## GaSrZn$_3$ [I4mm, No. 107], (110)-plane biaxial strain: +1.5%
DFT-LDA results
mean density of states in a window of roughly ±0.2 eV centred on E$_F$: 0.462 states/eV per atom

## C$_2$HfTa [R$\bar{3}$m, No. 166], (10$\bar{1}$0)-plane biaxial strain: -3%
SCAN results
mean density of states in a window of roughly ±0.2 eV centred on E$_F$: 0.252 states/eV per atom
average Fermi velocity: 7.891 10⁵ m/s

## MoMnFeZn [F-43m], on the lattice of MoMnFeAl
r2SCAN+SOC results
remark: doubtful
mean density of states in a window of roughly ±0.2 eV centred on E$_F$: 0.461 states/eV per atom
highest spin moment of any atom: 3.161 μB
highest atom-resolved orbital moment m$_L$ in absolute value: 0.051 μB

## Al$_6$Sr [P4/mmm, No. 123], keeping the SrGa$_6$ lattice
rMS-RPBEl results
mean density of states in a window of roughly ±0.2 eV centred on E$_F$: 0.312 states/eV per atom

## Mn$_4$Pt$_3$ [R3, No. 146], P = 20 GPa
DFT (r2SCAN) results
remark: not the ground state
mean density of states in a window of roughly ±0.2 eV centred on E$_F$: 0.668 states/eV per atom
degree of spin polarisation around E$_F$: -12.67 %
highest spin moment of any atom: 3.858 μB

## Pt$_5$Ta$_3$ [Cmmm, No. 65]
hybrid DFT (HSE06) results
mean density of states in a window of roughly ±0.2 eV centred on E$_F$: 0.449 states/eV per atom

## P$_3$SSc$_4$ [Cmmm, No. 65], (100)-plane biaxial strain: +1.6%
vdW-DF-C09 results
mean density of states in a window of roughly ±0.2 eV centred on E$_F$: 0.219 states/eV per atom
energy difference ΔE with respect to the unstrained lattice: 6.286 meV/atom
⟨σ$_∥$⟩ (tension positive): 3.351 GPa

## VZrPtS6 [P3m1], on the lattice of HfZrPtS6
N12 results
mean density of states in a window of roughly ±0.2 eV centred on E$_F$: 0.412 states/eV per atom
degree of spin polarisation around E$_F$: 80.12 %
highest spin moment of any atom: 1.210 μB

## ZrTiSe3Te [Cm], at 3 GPa
hybrid DFT (HSE06) results
mean density of states in a window of roughly ±0.2 eV centred on E$_F$: 0.080 states/eV per atom

## MnPt$_2$Sc [P4/mmm, No. 123], (001)-plane biaxial strain: -1.2%
WC results
mean density of states in a window of roughly ±0.2 eV centred on E$_F$: 0.427 states/eV per atom
average Fermi velocity: 4.234 10⁵ m/s
degree of spin polarisation around E$_F$: -80.47 %
highest spin moment of any atom: 3.434 μB
MAE (positive for easy axis): 0.445 meV/atom
MAE density (easy axis if positive): 4.665 MJ/m³

## CoPd$_5$ [Cmmm, No. 65]
LDA (VWN) results
mean density of states in a window of roughly ±0.2 eV centred on E$_F$: 1.522 states/eV per atom
degree of spin polarisation around E$_F$: -53.52 %
highest spin moment of any atom: 2.139 μB

## LaPbRuSi [P2$_1$/m, No. 11], uniaxial [010] strain of +2%
mTASK results
mean density of states in a window of roughly ±0.2 eV centred on E$_F$: 0.319 states/eV per atom

## CaIn$_2$Pt$_4$Sn [R$\bar{3}$m, No. 166]
optB88-vdW results
mean density of states in a window of roughly ±0.2 eV centred on E$_F$: 0.383 states/eV per atom

## Ga$_2$HgRhSr [P4/mmm, No. 123], keeping the SrCoHgGa$_2$ lattice
rSCAN results
mean density of states in a window of roughly ±0.2 eV centred on E$_F$: 0.482 states/eV per atom

## PtS$_2$SnTe$_2$ [P2/m, No. 10]
DFT-LDA results
mean density of states in a window of roughly ±0.2 eV centred on E$_F$: 0.300 states/eV per atom

## Sc3BiN [Pm-3m], on the lattice of Sc3InN
MS2 results
mean density of states in a window of roughly ±0.2 eV centred on E$_F$: 0.834 states/eV per atom

## Ag$_3$Cu$_2$IrNi [Cm, No. 8]
DFT-LDA results
mean density of states in a window of roughly ±0.2 eV centred on E$_F$: 0.677 states/eV per atom

## Hf2TiBi [Cmcm]
SOGGA11 results
mean density of states in a window of roughly ±0.2 eV centred on E$_F$: 1.127 states/eV per atom

## AlPd$_2$Sr$_2$ [Fdd2, No. 43], biaxially strained by +2% in the (001) plane, cell otherwise fixed
DFT-LDA results
mean density of states in a window of roughly ±0.2 eV centred on E$_F$: 0.557 states/eV per atom

## Am2O2BrCl [P4mm]
DFT (PBEsol) results
remark: doubtful
mean density of states in a window of roughly ±0.2 eV centred on E$_F$: 1.662 states/eV per atom
degree of spin polarisation around E$_F$: 100 %

## OV$_6$ [P$\bar{3}$1m, No. 162], keeping the Fe$_6$O lattice
vdW-DF-cx results
mean density of states in a window of roughly ±0.2 eV centred on E$_F$: 1.269 states/eV per atom

## Ge$_2$Mo$_2$W [P4/mbm, No. 127], keeping the Ti$_2$WGe$_2$ lattice
DFT (PBEsol) results
mean density of states in a window of roughly ±0.2 eV centred on E$_F$: 0.767 states/eV per atom

## VRh [Cmmm], -2.25% uniaxial strain along [010]
DFT (r2SCAN) results
mean density of states in a window of roughly ±0.2 eV centred on E$_F$: 0.658 states/eV per atom
average Fermi velocity: 2.967 10⁵ m/s
energy difference ΔE with respect to the unstrained lattice: 5.726 meV/atom
applied uniaxial stress (σ > 0 for tension): -5.760 GPa

## Mg2Cd3SeTe4 [I4mm]
DFT (r2SCAN) results
mean density of states in a window of roughly ±0.2 eV centred on E$_F$: 0.234 states/eV per atom